When gaseous ReCl5 is calculated with ωB97X-D3(BJ), the dipole moment is 0.01 D.
When a rearranged form of bare β-Ga2O3(010), after adsorbing 15.3 HF per nm² (1.37 nm² cell) is calculated with r2SCAN+rVV10 (remark: a rebuilt layer, which a real surface needn't reach; from a provisional projection), the mean Ga–O back-bond ICOHP on the unmodified surface (bonds that stay intact, surface Ga later lifted and bonded to 4 added F) is -6.25 eV and the avg. intact Ga-O back-bond ICOHP (after modification, lifted surface Ga bonded to 4 added F) is -5.67 eV.
When a Hf atom (in HfI3; bonded to 3 I, and to 3 O of the surface) of the adsorbed product of the step O-H* + HfI4 → O-HfI3* + HI on hydroxylated monoclinic HfO2(-111) surface (2.3 terminal OH/nm², 2.3 bridging OH/nm²) (coverage 0.76 per nm²) is calculated with r2SCAN ΔSCF on r2SCAN+rVV10 geometries (remark: its lab check passed, but had no case like this; the product may have lower forms; less sure for a transition metal in a compound), the Hf 4f7/2 chemical shift referenced to the substrate's own Hf 4f7/2 line is 0.33 eV, the ΔBE_initial(Hf 4f7/2) vs. substrate peak is 0.58 eV and the relaxation contribution to the Hf 4f7/2 chemical shift with respect to the substrate peak is -0.25 eV.
We ran r2SCAN with spin–orbit coupling on KAu4In2 (I4/mcm) (r2SCAN structure) and found that its areal ballistic conductance for transport normal to the (001) plane is 0.541 ×10¹⁵ S/m², its areal ballistic conductance for transport normal to the (100) plane is 0.269 ×10¹⁵ S/m², its areal ballistic conductance for transport normal to the (110) plane is 0.262 ×10¹⁵ S/m², its areal ballistic conductance for transport normal to the (101) plane is 0.447 ×10¹⁵ S/m² and its areal ballistic conductance for transport normal to the (111) plane is 0.403 ×10¹⁵ S/m².
When tricarbonyl(trimethylenemethane)ruthenium adsorbed on a full inhibitor layer of butanal (bound by butanal → C4H7O* + H*; 3.8 per nm²) on clean C54-TiSi2(001) (1.57 nm² cell) is calculated with rev-vdW-DF2//r2SCAN+rVV10 (remark: not checked against measurements; the inhibitors move aside, over an unknown barrier; the slab has a lower form), the non-dissociative adsorption energy (negative if bound) is -0.58 eV.
We ran r2SCAN molecular dynamics on the recoil ejection of O from the surface of bare monoclinic ZrO2(-111) (kick along the outward normal to the O atom, which has 2 O-Zr bonds to the surface and is outermost, 1.33 nm² cell at 0 K, one trajectory after a recoil of 10.6 eV) and found that its upward displacement of the O atom at 56.7 fs is 3.54 Å and its upward displacement of the O atom at 69.41 fs is 4.02 Å.
We ran transition-state theory on optB88-vdW//r2SCAN+rVV10 on PH3 adsorbed on H-passivated Si(100)-2×1 with each dimer atom bonded to one H (1.18 nm² cell) (remark: not checked against measurements) and found that its log10 k_des (k_des in s⁻¹) for desorption of the intact molecule at 150 °C is 12.5 and its log10 k_des (k_des in s⁻¹) for desorption of the intact molecule at 250 °C is 12.9.
When a Mg monomer at a close-packed step on Mo(110) is calculated with PBEsol (remark: the same calculation in r2SCAN+rVV10 missed its lab check on metal adatoms), the ΔE_ads at the bottom of the step, from the free atom (negative for exothermic adsorption) is -2.776 eV.
We ran PBEsol on interstitial B in Al (Fm-3m) (in the lowest form on its migration path) (remark: this method missed its lab check) and found that its Ω_rel is 10.3 Å³.
When an O atom (bonded to 3 In and 1 Zn; 3.17 Å from the defect) at an O vacancy holding one H (charge +1; as H on metal; the missing O was bonded to 4 In; nearest metals In at 2.0 Å, In at 2.2 Å, In at 2.8 Å, In at 3.0 Å and In at 3.6 Å) in amorphous indium-zinc oxide (5:1 In:Zn) is calculated with HSE06 on r2SCAN geometries (remark: such values missed their lab check; a learned potential made the glass; the sign means little, as η is near 1), the C_Q(¹⁷O) is 4.18 MHz.
We ran r2SCAN on an In atom (bonded to 5 O; to 6 O without the defect; 2.42 Å from the defect) at an O vacancy holding one H (charge +1; as H on metal; the missing O was bonded to 2 In and 2 Zn; nearest metals Zn at 2.0 Å, Zn at 2.1 Å, In at 2.1 Å, In at 2.4 Å and Zn at 3.4 Å) in amorphous indium-zinc oxide (1:2 In:Zn) (remark: not checked against measurements; a learned potential made the glass; without the cell's charged background, about 0.2 eV higher per unit of positive charge; with the core hole its sign may differ) and found that its In 1s XPS binding energy shift (initial-state approximation) referenced to the mean of all In sites in the defect-free film is 0.28 eV and its In 1s binding energy shift in the initial-state approximation, relative to the same atom without the defect is 0.48 eV.
When the reaction In(CF3COO)* + CF3COOH(g) → In(CF3COO)2* + H* (on O) at a top In atom (originally bonded to 5 O) on clean bixbyite In2O3(111) (1.78 nm² cell) is calculated with r2SCAN+rVV10 (remark: not checked against measurements; a state may be metastable), the reaction energy of ligand uptake is -1.16 eV.
We ran r2SCAN on Cd_{Si} in β-Si3N4 (P6_3/m) (charge -2) and found that its net Bader charge of one nitrogen atom located 3.4 Å from the centre of the defect is -2.31 e.
We ran r2SCAN-D4//ωB97X-D3(BJ) on gaseous THF (name: tetrahydrofuran) and found that its adiabatic ionization energy (AIE) is 8.92 eV.
We ran dielectric-dependent range-separated hybrid r2SCAN on substitutional Os on the W site in freestanding 2H-WSe2 monolayer (remark: such values missed their lab check) and found that its trap level E_t − E_v (2+/+) is 0.21 eV, its trap depth E_c − E_t (2+/+) is 2.36 eV, its vacuum-referenced (+2/+1) charge transition level is -5.55 eV, its trap level E_t − E_v (+/0) is 1.01 eV, its trap depth E_c − E_t (+/0) is 1.57 eV and its vacuum-referenced (+1/0) charge transition level is -4.76 eV.
When the gas-phase dissociation SbH2Me → SbHMe + H is calculated with PBE0-D3(BJ)//ωB97X-D3(BJ) (remark: not checked against measurements), the D_0 is 2.71 eV.